First-principles data

According to r²SCAN, an O atom (bonded to 2 In and 1 Ga; 3.76 Å from the defect) at interstitial H (charge +1; as a hydroxyl; nearest metals Ga at 2.3 Å, Ga at 2.3 Å, Zn at 2.5 Å, In at 2.9 Å and In at 3.0 Å) in low-density non-crystalline InGaZnO₄ (mass density 5.53 g/cm³) (remark: not checked against measurements; a learned potential made the glass; includes a lasting rearrangement of the glass; without the cell's charged background, about 0.2 eV higher per unit of positive charge; with the core hole its sign may differ) has an initial-state oxygen 1s core-electron binding energy minus its mean value in the film without defects of -0.10 eV and a ΔEB(O 1s, initial state) with respect to the same site in the defect-free cell of -0.05 eV.